Calculated properties

| compound | symmetry | system | method | atomic volume [Å3/atom] |
|---|---|---|---|---|
| orthorhombic Ba<sub>3</sub>Ti<sub>2</sub>O<sub>7</sub> | Fmm2 | uniaxial strain ∥ [010]: -2.25% | r2SCAN | 14.3 |